Relaxed structures from a DFT study of a neutral Bi atom on Si's site in clean Si(001)-2×1, calculated in a cell of four dimers

They can include metastable forms and reference structures, such as a clean host or a free molecule. Learned potentials proposed many of the starting structures, and made any amorphous part.

A slab (BiH16Si111, net moment 1 μB), relaxed in r2SCAN+rVV10 with the first 32 atoms held:
128
Lattice="10.8716 0 0 0 10.8716 0 0 0 32.5" pbc="T T F"
H 3.276 0.558 6
H 8.711 0.558 6
H 4.878 2.16 6
H 10.314 2.16 6
H 0.558 3.276 6
H 5.994 3.276 6
H 2.16 4.878 6
H 7.596 4.878 6
H 3.276 5.994 6
H 8.711 5.994 6
H 4.878 7.596 6
H 10.314 7.596 6
H 0.558 8.711 6
H 5.994 8.711 6
H 2.16 10.314 6
H 7.596 10.314 6
Si 4.077 1.359 6.968
Si 9.513 1.359 6.968
Si 1.359 4.077 6.968
Si 6.795 4.077 6.968
Si 4.077 6.795 6.968
Si 9.513 6.795 6.968
Si 1.359 9.513 6.968
Si 6.795 9.513 6.968
Si 0 0 8.327
Si 5.436 0 8.327
Si 2.718 2.718 8.327
Si 8.154 2.718 8.327
Si 0 5.436 8.327
Si 5.436 5.436 8.327
Si 2.718 8.154 8.327
Si 8.154 8.154 8.327
Si 1.359 1.359 9.68
Si 6.795 1.359 9.687
Si 4.077 4.077 9.687
Si 9.512 4.077 9.681
Si 1.359 6.795 9.687
Si 6.795 6.795 9.68
Si 4.077 9.512 9.681
Si 9.513 9.513 9.687
Si 2.718 0 11.035
Si 8.154 0 11.047
Si 0.001 2.718 11.034
Si 5.435 2.718 11.048
Si 2.718 5.435 11.048
Si 8.153 5.437 11.036
Si 0 8.154 11.048
Si 5.436 8.153 11.035
Si 4.071 1.354 12.4
Si 9.519 1.364 12.398
Si 1.354 4.07 12.399
Si 6.799 4.083 12.4
Si 4.083 6.799 12.4
Si 9.507 6.791 12.4
Si 1.364 9.519 12.4
Si 6.79 9.507 12.399
Si 0.006 0.007 13.76
Si 2.708 2.708 13.76
Si 8.164 2.727 13.756
Si 5.441 5.441 13.76
Si 10.864 5.428 13.756
Si 8.144 8.146 13.76
Si 2.728 8.164 13.756
Si 5.43 10.864 13.757
Si 1.357 1.357 15.143
Si 6.798 1.361 15.089
Si 4.073 4.074 15.097
Si 9.514 4.077 15.139
Si 1.361 6.796 15.087
Si 6.793 6.793 15.14
Si 4.079 9.514 15.14
Si 9.511 9.514 15.097
Si 8.153 0.006 16.445
Si 5.439 2.715 16.44
Si 2.713 5.438 16.441
Si 0.003 8.151 16.437
Si 2.719 -0.001 16.51
Si 0 2.72 16.512
Si 8.153 5.435 16.506
Si 5.434 8.152 16.51
Si 9.486 1.342 17.841
Si 4.105 1.384 17.833
Si 1.379 4.108 17.838
Si 6.769 4.052 17.833
Si 4.049 6.767 17.833
Si 9.542 6.816 17.828
Si 1.339 9.479 17.831
Si 6.819 9.538 17.833
Si 5.459 0.022 19.196
Si 8.111 2.69 19.204
Si 2.77 2.773 19.184
Si 5.404 5.405 19.19
Si 0.019 5.464 19.203
Si 2.674 8.101 19.198
Si 8.202 8.193 19.18
Si 10.849 10.84 19.18
Si 1.375 1.374 20.416
Si 6.807 6.803 20.43
Si 9.488 4.088 20.479
Si 4.069 9.49 20.456
Si 6.777 1.356 20.645
Si 9.53 9.514 20.637
Si 4.084 4.094 20.662
Si 1.351 6.775 20.663
Si 2.714 0.01 21.763
Si 0.032 2.735 21.756
Si 8.126 5.459 21.808
Si 5.429 8.114 21.772
Si 8.154 10.865 22.014
Si 5.423 2.706 22.056
Si 2.719 5.436 22.079
Si 0.009 8.167 22.051
Si 9.589 1.418 23.25
Si 3.915 1.365 23.313
Si 1.36 3.915 23.301
Si 6.857 4.139 23.279
Si 9.429 6.761 23.296
Si 4.09 6.947 23.292
Si 6.748 9.42 23.26
Si 1.506 9.524 23.305
Si 4.68 10.163 24.024
Si 0.771 0.71 24.054
Si 10.35 4.873 24.3
Si 8.717 3.256 24.36
Si 7.677 7.698 24.532
Si 3.138 8.578 24.724
Si 2.306 2.308 24.784
Bi 5.761 5.811 25.074

A slab (BiH16Si111), relaxed in r2SCAN+rVV10 with the first 32 atoms held:
128
Lattice="10.8716 0 0 0 10.8716 0 0 0 32.5" pbc="T T F"
H 3.276 0.558 6
H 8.711 0.558 6
H 4.878 2.16 6
H 10.314 2.16 6
H 0.558 3.276 6
H 5.994 3.276 6
H 2.16 4.878 6
H 7.596 4.878 6
H 3.276 5.994 6
H 8.711 5.994 6
H 4.878 7.596 6
H 10.314 7.596 6
H 0.558 8.711 6
H 5.994 8.711 6
H 2.16 10.314 6
H 7.596 10.314 6
Si 4.077 1.359 6.968
Si 9.513 1.359 6.968
Si 1.359 4.077 6.968
Si 6.795 4.077 6.968
Si 4.077 6.795 6.968
Si 9.513 6.795 6.968
Si 1.359 9.513 6.968
Si 6.795 9.513 6.968
Si 0 0 8.327
Si 5.436 0 8.327
Si 2.718 2.718 8.327
Si 8.154 2.718 8.327
Si 0 5.436 8.327
Si 5.436 5.436 8.327
Si 2.718 8.154 8.327
Si 8.154 8.154 8.327
Si 1.359 1.359 9.68
Si 6.795 1.359 9.687
Si 4.077 4.077 9.687
Si 9.513 4.077 9.681
Si 1.359 6.795 9.687
Si 6.795 6.795 9.68
Si 4.077 9.513 9.681
Si 9.513 9.513 9.687
Si 2.718 0 11.036
Si 8.154 0 11.047
Si 0 2.718 11.036
Si 5.436 2.718 11.047
Si 2.718 5.436 11.047
Si 8.153 5.436 11.036
Si 0 8.154 11.047
Si 5.436 8.153 11.036
Si 4.072 1.354 12.4
Si 9.517 1.364 12.4
Si 1.354 4.072 12.4
Si 6.799 4.082 12.399
Si 4.082 6.799 12.399
Si 9.508 6.791 12.4
Si 1.364 9.517 12.4
Si 6.791 9.508 12.4
Si 0.01 0.01 13.758
Si 2.712 2.712 13.759
Si 8.159 2.724 13.757
Si 5.443 5.443 13.759
Si 10.862 5.426 13.757
Si 2.724 8.159 13.757
Si 8.15 8.15 13.758
Si 5.426 10.862 13.757
Si 1.361 1.361 15.14
Si 6.792 1.358 15.092
Si 4.077 4.078 15.099
Si 9.51 4.075 15.139
Si 1.358 6.792 15.092
Si 6.797 6.797 15.134
Si 4.075 9.51 15.139
Si 9.517 9.517 15.097
Si 8.154 0.006 16.443
Si 5.435 2.714 16.447
Si 2.714 5.435 16.447
Si 0.005 8.154 16.443
Si 2.718 0 16.507
Si 0 2.718 16.507
Si 8.152 5.438 16.503
Si 5.438 8.152 16.503
Si 9.489 1.339 17.837
Si 4.101 1.377 17.839
Si 1.377 4.101 17.839
Si 6.771 4.055 17.832
Si 4.055 6.771 17.832
Si 9.537 6.819 17.827
Si 1.339 9.489 17.837
Si 6.819 9.537 17.827
Si 5.481 0.033 19.195
Si 2.737 2.737 19.193
Si 8.132 2.707 19.194
Si 5.389 5.389 19.192
Si 0.033 5.481 19.195
Si 2.707 8.132 19.194
Si 8.184 8.184 19.179
Si 10.824 10.824 19.19
Si 1.34 1.34 20.448
Si 6.79 6.79 20.43
Si 9.52 4.097 20.475
Si 4.097 9.52 20.475
Si 6.814 1.372 20.633
Si 1.372 6.814 20.633
Si 9.497 9.497 20.648
Si 4.059 4.059 20.65
Si 10.87 2.713 21.785
Si 8.139 5.472 21.786
Si 5.473 8.139 21.786
Si 2.713 10.87 21.785
Si 8.163 0.017 22.036
Si 5.421 2.688 22.03
Si 2.688 5.421 22.03
Si 0.017 8.163 22.036
Si 6.869 4.116 23.237
Si 4.116 6.869 23.237
Si 4.065 1.215 23.31
Si 9.68 1.328 23.312
Si 1.215 4.065 23.31
Si 9.552 6.652 23.285
Si 6.653 9.552 23.285
Si 1.328 9.68 23.312
Si 2.011 2.011 24.015
Si 8.916 3.381 23.991
Si 3.381 8.916 23.991
Si 7.636 7.636 24.068
Si 0.446 0.446 24.784
Si 10.43 4.985 24.752
Si 4.985 10.43 24.751
Bi 5.863 5.863 25.042

A slab (BiH16Si111), relaxed in r2SCAN+rVV10 with the first 32 atoms held:
128
Lattice="10.8716 0 0 0 10.8716 0 0 0 32.5" pbc="T T F"
H 3.276 0.558 6
H 8.711 0.558 6
H 4.878 2.16 6
H 10.314 2.16 6
H 0.558 3.276 6
H 5.994 3.276 6
H 2.16 4.878 6
H 7.596 4.878 6
H 3.276 5.994 6
H 8.711 5.994 6
H 4.878 7.596 6
H 10.314 7.596 6
H 0.558 8.711 6
H 5.994 8.711 6
H 2.16 10.314 6
H 7.596 10.314 6
Si 4.077 1.359 6.968
Si 9.513 1.359 6.968
Si 1.359 4.077 6.968
Si 6.795 4.077 6.968
Si 4.077 6.795 6.968
Si 9.513 6.795 6.968
Si 1.359 9.513 6.968
Si 6.795 9.513 6.968
Si 0 0 8.327
Si 5.436 0 8.327
Si 2.718 2.718 8.327
Si 8.154 2.718 8.327
Si 0 5.436 8.327
Si 5.436 5.436 8.327
Si 2.718 8.154 8.327
Si 8.154 8.154 8.327
Si 1.359 1.359 9.68
Si 6.795 1.359 9.687
Si 4.077 4.077 9.687
Si 9.513 4.077 9.681
Si 1.359 6.795 9.687
Si 6.795 6.795 9.681
Si 4.077 9.512 9.68
Si 9.513 9.513 9.687
Si 2.717 0 11.035
Si 8.154 0 11.048
Si 0 2.718 11.036
Si 5.435 2.717 11.046
Si 2.718 5.436 11.048
Si 8.154 5.436 11.036
Si 0 8.153 11.047
Si 5.436 8.154 11.036
Si 4.071 1.353 12.399
Si 9.518 1.365 12.4
Si 1.354 4.073 12.4
Si 6.799 4.08 12.397
Si 4.082 6.8 12.4
Si 9.508 6.79 12.4
Si 1.364 9.518 12.399
Si 6.79 9.508 12.401
Si 0.006 0.005 13.758
Si 2.708 2.707 13.758
Si 8.161 2.728 13.758
Si 5.442 5.44 13.756
Si 10.867 5.431 13.759
Si 8.145 8.145 13.759
Si 2.727 8.164 13.758
Si 5.429 10.866 13.759
Si 1.356 1.356 15.14
Si 6.797 1.36 15.095
Si 4.075 4.073 15.091
Si 9.512 4.081 15.137
Si 1.361 6.8 15.096
Si 6.794 6.789 15.137
Si 4.078 9.515 15.14
Si 9.511 9.511 15.096
Si 5.438 2.721 16.442
Si 2.719 5.434 16.44
Si 0.001 8.157 16.448
Si 8.151 10.869 16.445
Si 2.717 0.001 16.51
Si 10.863 2.715 16.503
Si 8.161 5.443 16.51
Si 5.434 8.146 16.502
Si 9.484 1.334 17.837
Si 4.103 1.386 17.831
Si 1.371 4.104 17.82
Si 6.778 4.057 17.83
Si 4.053 6.767 17.833
Si 9.539 6.827 17.845
Si 1.336 9.491 17.841
Si 6.822 9.519 17.829
Si 5.459 0.006 19.172
Si 8.112 2.684 19.195
Si 2.745 2.765 19.173
Si 5.428 5.419 19.189
Si 0.03 5.464 19.194
Si 2.673 8.1 19.193
Si 8.201 8.201 19.216
Si 10.842 10.849 19.196
Si 1.363 1.378 20.446
Si 4.064 9.495 20.44
Si 9.509 4.071 20.457
Si 6.803 6.812 20.48
Si 6.793 1.316 20.622
Si 4.069 4.113 20.612
Si 1.346 6.782 20.662
Si 9.532 9.536 20.675
Si 0.022 2.747 21.787
Si 8.211 5.477 21.783
Si 5.449 8.188 21.794
Si 2.678 10.838 21.751
Si 5.279 2.573 21.916
Si 8.17 0.033 22.073
Si 2.745 5.451 22.053
Si 0.001 8.149 22.068
Si 3.872 1.297 23.284
Si 9.584 1.507 23.315
Si 1.417 3.94 23.297
Si 9.401 6.784 23.339
Si 4.027 7.019 23.311
Si 6.813 9.412 23.325
Si 1.499 9.499 23.307
Bi 6.848 3.985 23.571
Si 0.757 0.697 23.972
Si 10.274 4.747 24.044
Si 4.726 10.149 24.003
Si 6.101 6.45 24.078
Si 2.293 2.271 24.767
Si 7.805 7.834 24.808
Si 3.131 8.628 24.795
Si 8.956 3.055 25.038

A slab (BiH16Si111), relaxed in r2SCAN+rVV10 with the first 32 atoms held:
128
Lattice="10.8716 0 0 0 10.8716 0 0 0 32.5" pbc="T T F"
H 3.276 0.558 6
H 8.711 0.558 6
H 4.878 2.16 6
H 10.314 2.16 6
H 0.558 3.276 6
H 5.994 3.276 6
H 2.16 4.878 6
H 7.596 4.878 6
H 3.276 5.994 6
H 8.711 5.994 6
H 4.878 7.596 6
H 10.314 7.596 6
H 0.558 8.711 6
H 5.994 8.711 6
H 2.16 10.314 6
H 7.596 10.314 6
Si 4.077 1.359 6.968
Si 9.513 1.359 6.968
Si 1.359 4.077 6.968
Si 6.795 4.077 6.968
Si 4.077 6.795 6.968
Si 9.513 6.795 6.968
Si 1.359 9.513 6.968
Si 6.795 9.513 6.968
Si 0 0 8.327
Si 5.436 0 8.327
Si 2.718 2.718 8.327
Si 8.154 2.718 8.327
Si 0 5.436 8.327
Si 5.436 5.436 8.327
Si 2.718 8.154 8.327
Si 8.154 8.154 8.327
Si 1.359 1.359 9.68
Si 6.795 1.359 9.687
Si 4.077 4.077 9.687
Si 9.513 4.077 9.681
Si 1.359 6.795 9.687
Si 6.795 6.795 9.681
Si 4.077 9.513 9.68
Si 9.513 9.513 9.687
Si 2.717 0 11.035
Si 8.154 0 11.048
Si 0 2.718 11.036
Si 5.435 2.717 11.046
Si 2.718 5.436 11.048
Si 8.153 5.436 11.036
Si 0 8.153 11.047
Si 5.436 8.154 11.036
Si 4.071 1.353 12.399
Si 9.518 1.364 12.4
Si 1.355 4.072 12.401
Si 6.798 4.081 12.397
Si 4.083 6.8 12.4
Si 9.508 6.79 12.4
Si 1.364 9.517 12.399
Si 6.79 9.508 12.4
Si 0.01 0.009 13.758
Si 2.712 2.711 13.759
Si 8.157 2.725 13.756
Si 5.446 5.443 13.758
Si 10.863 5.427 13.759
Si 8.149 8.149 13.759
Si 2.723 8.16 13.758
Si 5.425 10.862 13.757
Si 1.361 1.36 15.14
Si 6.791 1.357 15.091
Si 4.078 4.079 15.095
Si 9.507 4.076 15.137
Si 1.357 6.794 15.096
Si 6.799 6.795 15.137
Si 4.074 9.509 15.14
Si 9.518 9.515 15.096
Si 8.152 0.001 16.44
Si 5.439 2.721 16.442
Si 2.715 5.434 16.445
Si 0.004 8.155 16.448
Si 2.719 0 16.509
Si 10.864 2.716 16.502
Si 8.161 5.443 16.51
Si 5.433 8.146 16.503
Si 9.484 1.335 17.833
Si 4.104 1.385 17.831
Si 1.365 4.104 17.829
Si 6.775 4.06 17.83
Si 4.052 6.766 17.837
Si 9.545 6.822 17.846
Si 1.337 9.49 17.84
Si 6.822 9.525 17.821
Si 5.483 0.028 19.173
Si 2.725 2.741 19.173
Si 8.136 2.71 19.188
Si 5.402 5.394 19.195
Si 0.048 5.484 19.216
Si 2.696 8.124 19.196
Si 8.182 8.183 19.194
Si 10.818 10.826 19.192
Si 1.341 1.345 20.439
Si 4.096 9.517 20.446
Si 9.53 4.085 20.478
Si 6.788 6.791 20.457
Si 6.83 1.352 20.612
Si 4.034 4.076 20.622
Si 1.383 6.814 20.675
Si 9.5 9.499 20.661
Si 0.032 2.73 21.792
Si 8.195 5.493 21.781
Si 5.465 8.176 21.787
Si 2.684 10.833 21.752
Si 5.292 2.563 21.917
Si 8.169 0.027 22.052
Si 2.752 5.453 22.074
Si 10.867 8.155 22.068
Si 4.015 1.155 23.284
Si 9.738 1.307 23.311
Si 1.257 4.094 23.323
Si 9.502 6.682 23.338
Si 4.226 6.866 23.316
Si 6.658 9.571 23.296
Si 1.346 9.653 23.308
Bi 6.704 4.133 23.57
Si 1.995 2.007 24.001
Si 7.467 7.557 24.043
Si 3.416 8.911 23.97
Si 9.168 3.383 24.075
Si 0.475 0.413 24.797
Si 10.552 5.087 24.806
Si 4.99 10.447 24.767
Si 5.775 6.242 25.04

A slab (BiH16Si111), relaxed in r2SCAN+rVV10 with the first 32 atoms held:
128
Lattice="10.8716 0 0 0 10.8716 0 0 0 32.5" pbc="T T F"
H 3.276 0.558 6
H 8.711 0.558 6
H 4.878 2.16 6
H 10.314 2.16 6
H 0.558 3.276 6
H 5.994 3.276 6
H 2.16 4.878 6
H 7.596 4.878 6
H 3.276 5.994 6
H 8.711 5.994 6
H 4.878 7.596 6
H 10.314 7.596 6
H 0.558 8.711 6
H 5.994 8.711 6
H 2.16 10.314 6
H 7.596 10.314 6
Si 4.077 1.359 6.968
Si 9.513 1.359 6.968
Si 1.359 4.077 6.968
Si 6.795 4.077 6.968
Si 4.077 6.795 6.968
Si 9.513 6.795 6.968
Si 1.359 9.513 6.968
Si 6.795 9.513 6.968
Si 0 0 8.327
Si 5.436 0 8.327
Si 2.718 2.718 8.327
Si 8.154 2.718 8.327
Si 0 5.436 8.327
Si 5.436 5.436 8.327
Si 2.718 8.154 8.327
Si 8.154 8.154 8.327
Si 1.359 1.359 9.681
Si 6.795 1.358 9.686
Si 4.076 4.078 9.686
Si 9.513 4.077 9.681
Si 1.359 6.795 9.687
Si 6.795 6.795 9.681
Si 4.077 9.513 9.681
Si 9.513 9.513 9.687
Si 2.718 0 11.036
Si 8.154 0 11.048
Si 0 2.718 11.037
Si 5.436 2.718 11.043
Si 2.718 5.436 11.048
Si 8.154 5.436 11.036
Si 0 8.154 11.046
Si 5.436 8.154 11.037
Si 4.074 1.356 12.397
Si 9.518 1.363 12.401
Si 1.354 4.072 12.401
Si 6.798 4.08 12.397
Si 4.081 6.8 12.401
Si 9.508 6.79 12.399
Si 1.363 9.517 12.399
Si 6.79 9.507 12.401
Si 0.006 0.004 13.76
Si 2.711 2.709 13.757
Si 8.16 2.727 13.757
Si 5.442 5.439 13.756
Si 10.866 5.432 13.759
Si 8.146 8.144 13.759
Si 2.725 8.163 13.759
Si 5.43 10.869 13.756
Si 1.362 1.355 15.136
Si 6.798 1.359 15.096
Si 4.073 4.077 15.096
Si 9.51 4.081 15.136
Si 1.36 6.799 15.098
Si 6.795 6.787 15.136
Si 4.077 9.52 15.136
Si 9.512 9.509 15.099
Si 5.436 2.718 16.442
Si 2.718 5.438 16.448
Si 8.154 10.869 16.448
Si 0 2.718 16.492
Si 8.157 5.439 16.513
Si 0 8.154 16.453
Si 5.436 8.154 16.491
Si 2.715 10.869 16.513
Si 9.505 1.332 17.825
Si 4.101 1.384 17.833
Si 1.366 4.104 17.825
Si 6.77 4.052 17.833
Si 4.049 6.792 17.827
Si 9.537 6.82 17.848
Si 1.334 9.487 17.848
Si 6.823 9.516 17.827
Si 2.729 2.747 19.175
Si 8.143 2.689 19.176
Si 5.429 5.446 19.171
Si 0.026 5.461 19.205
Si 2.672 8.111 19.213
Si 8.199 8.196 19.213
Si 10.846 10.846 19.205
Si 5.443 10.861 19.171
Si 6.895 1.227 20.547
Si 1.361 1.367 20.475
Si 9.51 4.069 20.475
Si 3.976 4.209 20.547
Si 6.807 6.811 20.481
Si 4.064 9.497 20.481
Si 1.334 6.788 20.676
Si 9.538 9.519 20.675
Si 0 2.718 21.802
Si 8.193 5.468 21.799
Si 5.436 8.154 21.805
Si 2.678 10.84 21.8
Si 2.697 5.451 22.084
Si 0 8.153 22.074
Si 8.174 10.857 22.084
Bi 5.436 2.718 22.195
Si 9.508 1.522 23.323
Si 1.364 3.913 23.323
Si 9.391 6.814 23.335
Si 4.099 6.924 23.326
Si 6.773 9.384 23.326
Si 1.48 9.493 23.334
Si 3.717 1.187 23.521
Si 7.155 4.249 23.52
Si 0.656 0.668 24.041
Si 10.217 4.767 24.041
Si 6.17 6.24 24.112
Si 4.702 10.068 24.112
Si 7.759 7.792 24.788
Si 3.112 8.515 24.787
Si 2.14 2.267 24.897
Si 8.732 3.168 24.896

A slab (BiH16Si111), relaxed in r2SCAN+rVV10 with the first 32 atoms held:
128
Lattice="10.8716 0 0 0 10.8716 0 0 0 32.5" pbc="T T F"
H 3.276 0.558 6
H 8.711 0.558 6
H 4.878 2.16 6
H 10.314 2.16 6
H 0.558 3.276 6
H 5.994 3.276 6
H 2.16 4.878 6
H 7.596 4.878 6
H 3.276 5.994 6
H 8.711 5.994 6
H 4.878 7.596 6
H 10.314 7.596 6
H 0.558 8.711 6
H 5.994 8.711 6
H 2.16 10.314 6
H 7.596 10.314 6
Si 4.077 1.359 6.968
Si 9.513 1.359 6.968
Si 1.359 4.077 6.968
Si 6.795 4.077 6.968
Si 4.077 6.795 6.968
Si 9.513 6.795 6.968
Si 1.359 9.513 6.968
Si 6.795 9.513 6.968
Si 0 0 8.327
Si 5.436 0 8.327
Si 2.718 2.718 8.327
Si 8.154 2.718 8.327
Si 0 5.436 8.327
Si 5.436 5.436 8.327
Si 2.718 8.154 8.327
Si 8.154 8.154 8.327
Si 1.359 1.359 9.681
Si 6.796 1.358 9.686
Si 4.076 4.078 9.686
Si 9.513 4.077 9.681
Si 1.359 6.795 9.687
Si 6.795 6.795 9.681
Si 4.077 9.513 9.681
Si 9.512 9.513 9.687
Si 2.718 0 11.036
Si 8.154 0 11.048
Si 0 2.718 11.037
Si 5.436 2.718 11.043
Si 2.718 5.436 11.048
Si 8.154 5.436 11.036
Si 0 8.154 11.046
Si 5.436 8.154 11.037
Si 4.074 1.356 12.397
Si 9.518 1.364 12.401
Si 1.354 4.072 12.401
Si 6.798 4.08 12.397
Si 4.081 6.8 12.401
Si 9.508 6.791 12.399
Si 1.363 9.517 12.399
Si 6.79 9.507 12.401
Si 0.01 0.008 13.759
Si 2.715 2.712 13.756
Si 8.157 2.724 13.756
Si 5.445 5.442 13.757
Si 10.862 5.428 13.759
Si 8.15 8.148 13.759
Si 2.722 8.159 13.759
Si 5.427 10.865 13.757
Si 1.366 1.359 15.136
Si 6.794 1.355 15.096
Si 4.077 4.08 15.096
Si 9.505 4.077 15.136
Si 1.355 6.794 15.098
Si 6.799 6.792 15.136
Si 4.073 9.515 15.136
Si 9.517 9.513 15.098
Si 8.156 0 16.448
Si 5.436 2.718 16.442
Si 2.716 5.436 16.448
Si 0 2.718 16.491
Si 8.157 5.439 16.513
Si 0 8.154 16.453
Si 5.436 8.154 16.492
Si 2.715 10.868 16.513
Si 9.509 1.331 17.827
Si 4.102 1.383 17.833
Si 1.362 4.105 17.827
Si 6.769 4.053 17.833
Si 4.049 6.788 17.825
Si 9.538 6.82 17.848
Si 1.333 9.488 17.848
Si 6.822 9.52 17.825
Si 5.465 0.011 19.175
Si 2.708 2.725 19.171
Si 8.164 2.711 19.17
Si 5.407 5.425 19.175
Si 0.043 5.482 19.213
Si 2.692 8.128 19.206
Si 8.179 8.18 19.205
Si 10.829 10.826 19.213
Si 1.343 1.346 20.481
Si 6.927 1.258 20.547
Si 9.528 4.09 20.48
Si 3.944 4.178 20.547
Si 6.787 6.793 20.475
Si 4.085 9.515 20.475
Si 1.365 6.82 20.676
Si 9.507 9.487 20.675
Si -0.001 2.718 21.804
Si 8.186 5.476 21.799
Si 5.435 8.154 21.802
Si 2.686 10.832 21.8
Si 2.703 5.456 22.084
Si 0 8.154 22.075
Si 8.168 10.851 22.084
Bi 5.436 2.718 22.195
Si 9.641 1.38 23.326
Si 1.23 4.055 23.325
Si 9.532 6.673 23.334
Si 4.241 6.789 23.323
Si 6.631 9.517 23.323
Si 1.34 9.634 23.335
Si 3.905 0.999 23.521
Si 6.968 4.437 23.52
Si 7.486 7.498 24.041
Si 3.387 8.809 24.041
Si 1.914 1.983 24.112
Si 8.958 3.452 24.113
Si 0.362 0.395 24.787
Si 10.511 5.041 24.789
Si 5.887 6.014 24.897
Si 4.986 10.293 24.897

A slab (BiH16Si111), relaxed in r2SCAN+rVV10 with the first 32 atoms held:
128
Lattice="10.8716 0 0 0 10.8716 0 0 0 32.5" pbc="T T F"
H 3.276 0.558 6
H 8.711 0.558 6
H 4.878 2.16 6
H 10.314 2.16 6
H 0.558 3.276 6
H 5.994 3.276 6
H 2.16 4.878 6
H 7.596 4.878 6
H 3.276 5.994 6
H 8.711 5.994 6
H 4.878 7.596 6
H 10.314 7.596 6
H 0.558 8.711 6
H 5.994 8.711 6
H 2.16 10.314 6
H 7.596 10.314 6
Si 4.077 1.359 6.968
Si 9.513 1.359 6.968
Si 1.359 4.077 6.968
Si 6.795 4.077 6.968
Si 4.077 6.795 6.968
Si 9.513 6.795 6.968
Si 1.359 9.513 6.968
Si 6.795 9.513 6.968
Si 0 0 8.327
Si 5.436 0 8.327
Si 2.718 2.718 8.327
Si 8.154 2.718 8.327
Si 0 5.436 8.327
Si 5.436 5.436 8.327
Si 2.718 8.154 8.327
Si 8.154 8.154 8.327
Si 1.359 1.359 9.679
Si 6.795 1.359 9.688
Si 4.077 4.077 9.688
Si 9.514 4.075 9.679
Si 1.359 6.795 9.688
Si 6.793 6.797 9.679
Si 4.077 9.512 9.679
Si 9.513 9.513 9.688
Si 2.718 0 11.032
Si 0.001 2.717 11.036
Si 5.436 2.718 11.05
Si 8.154 5.436 11.027
Si 0 8.153 11.05
Si 5.435 8.155 11.036
Si 8.154 0 11.05
Si 2.718 5.436 11.05
Si 4.07 1.352 12.399
Si 9.52 1.364 12.402
Si 1.354 4.07 12.402
Si 6.804 4.087 12.395
Si 4.082 6.802 12.402
Si 9.503 6.785 12.395
Si 1.366 9.52 12.399
Si 6.788 9.508 12.402
Si 0.01 0.005 13.76
Si 2.708 2.704 13.76
Si 8.166 2.735 13.755
Si 5.448 5.444 13.756
Si 10.86 5.427 13.756
Si 8.141 8.137 13.755
Si 2.728 8.167 13.761
Si 5.426 10.866 13.761
Si 1.358 1.354 15.15
Si 6.795 1.373 15.083
Si 4.084 4.072 15.084
Si 9.518 4.076 15.149
Si 1.352 6.799 15.084
Si 6.79 6.795 15.149
Si 4.077 9.517 15.15
Si 9.513 9.499 15.083
Si 8.154 0 16.408
Si 5.437 2.72 16.447
Si 2.718 5.436 16.413
Si -0.001 8.151 16.447
Si 2.718 0 16.526
Si 0.003 2.714 16.523
Si 8.154 5.436 16.515
Si 5.433 8.158 16.523
Si 9.484 1.302 17.822
Si 4.107 1.389 17.847
Si 1.416 4.102 17.823
Si 6.771 4.055 17.843
Si 4.02 6.77 17.823
Si 9.536 6.816 17.842
Si 1.329 9.482 17.847
Si 6.824 9.57 17.822
Si 5.466 0.036 19.21
Si 8.088 2.622 19.174
Si 2.778 2.77 19.214
Si 5.369 5.402 19.174
Si 0.067 5.469 19.174
Si 2.658 8.102 19.214
Si 8.219 8.249 19.174
Si 10.842 10.836 19.21
Si 9.669 3.883 20.308
Si 6.639 6.988 20.309
Si 1.388 1.353 20.449
Si 4.048 9.518 20.449
Si 6.778 1.343 20.701
Si 4.097 4.098 20.7
Si 1.339 6.774 20.7
Si 9.529 9.528 20.701
Si 2.718 -0.001 21.779
Si 0.054 2.666 21.816
Bi 8.154 5.435 21.782
Si 5.383 8.206 21.816
Si 8.154 0 22.096
Si 5.417 2.703 22.115
Si 2.718 5.436 22.095
Si 0.018 8.169 22.115
Si 3.9 1.343 23.321
Si 9.527 1.495 23.337
Si 1.345 3.937 23.327
Si 4.091 6.936 23.326
Si 6.781 9.377 23.338
Si 1.535 9.528 23.321
Si 6.811 3.965 23.592
Si 9.495 6.907 23.592
Si 0.713 0.696 24.033
Si 4.722 10.176 24.033
Si 10.202 4.767 24.119
Si 6.104 6.105 24.12
Si 2.26 2.271 24.778
Si 8.662 3.138 24.835
Si 7.644 7.733 24.835
Si 3.175 8.6 24.779
